Q: What does r²SCAN give for elpasolite Cl6Cs2NaYb?
A: The electron effective mass is 1.21 electron masses.

Q: What does MS0 give for BaPb3S4 (P4/mmm)?
A: The electron effective mass is 0.19 electron masses.